Computed values

Pb2CuPuO8 (space group C2/m) by r²SCAN => electron effective mass along the b axis 0.54 m_e, effective electron mass at 2° to the ab-plane normal 0.88 m_e, electron effective mass at 2° from the a axis 6.3 m_e
FrUBr6 (space group R-3m) by r2SCAN+U => in-plane electron effective mass m*_ab 3.5 m_e, m_e*[001] 37 m_e
Ba4Br2NRh (space group P2/m, no. 10) by r2SCAN+rVV10 => electron m* at 2° relative to [101] 0.35 m_e, electron effective mass along the b axis 0.47 m_e, electron m* at 8° relative to [10−1] 2.2 m_e
C7H16N2O4S (space group P-1) by r2SCAN+rVV10 => m_n* at 23° to the bc-plane normal 1.0 m_e, electron effective mass at 23° from the b axis 2.0 m_e, electron m* at 4° relative to [1−11] 4.3 m_e
HRbS (space group P21/m, no. 11) by r2SCAN+rVV10 => electron m* at 15° relative to [101] 0.49 m_e, electron mass transverse to that direction 0.38 m_e
I4KP (space group C2, no. 5) by r2SCAN+rVV10 => electron effective mass at 5° from the a axis 1.2 m_e, electron effective mass along the b axis 1.5 m_e, effective electron mass at 5° to the ab-plane normal 6.9 m_e
Hf2Ru3Sb2 (space group R3m, no. 160) by r²SCAN => in-plane electron effective mass m*_ab 3.2 m_e, m_e*[001] 2.2 m_e
Na3Bi2ScS6 (space group C2/m) by r²SCAN => electron effective mass along the b axis 0.39 m_e, effective electron mass in the a direction 0.41 m_e, out-of-plane (⊥ ab) electron effective mass m* 14 m_e